1. ordered AgSn<sub>1.5</sub>Ge<sub>0.5</sub>Te<sub>3</sub> [No. 2], neutral Ge antisite on the Te site (Ge<sub>Te</sub>) (next to 2 Ag, 1 Ge and 3 Sn), 36-atom supercell, referenced to the pure elements: r2SCAN formation energy E<sub>f</sub> 1.43 eV
2. GaCo<sub>2</sub>Ge<sub>2</sub>(0001) [No. 164], film thickness 9.4 Å: r2SCAN work function Φ 4.74 eV
3. ZnAu<sub>2</sub>MgBa(1 0 0) [No. 119], film thickness 4.3 Å: r²SCAN+SOC work function Φ 2.82 eV
4. Ti4Cu2O [Fd-3m]: HSE06 density of electronic states g(E) within roughly 0.4 eV on either side of the Fermi level 0.344 states/eV per atom, spin polarisation of the electronic states near the Fermi level -13.84 %, largest on-site spin moment 0.481 μ_B
5. Th2S2SeH2, Ce substituting for Th in a sheet, 25% Ce: r2SCAN (remark: doubtful) electron affinity (EA) 6.21 eV
6. Ni<sub>6</sub>VGe<sub>6</sub>(10-11) [No. 191], film thickness 7.5 Å: r2SCAN work function Φ 4.82 eV
7. AgPt<sub>4</sub>Ca [No. 216], neutral missing Pt atom (v<sub>Pt</sub>), 24-atom supercell, referenced to the pure elements: rev-vdW-DF2 (remark: doubtful: it includes the strain energy of another functional's geometry) formation energy E<sub>f</sub> 1.77 eV
8. cubic magnesium silicide(3 1 1), film thickness 5.7 Å: LDA work function Φ 4.47 eV
9. CrMn2Ni [P4/mmm], (110) surface, 4.1 Å film: PBEsol (remark: doubtful) surface energy γ 2.36 J m-2
10. Pt<sub>2</sub>VSe<sub>4</sub>Te<sub>2</sub> [No. 12], S on the Te site (S<sub>Te</sub>), 1-in-6 replacement: rVV10 energy of substitution -0.64 eV
11. AlFe<sub>2</sub> [No. 164]: LDA (remark: without LO-TO splitting) ω<sub>max</sub>(Γ) 353 cm⁻¹
12. Pd<sub>2</sub>Ca<sub>4</sub>N [No. 139]: AM05 density of electronic states g(E) within roughly 0.4 eV on either side of the Fermi level 0.436 states/eV per atom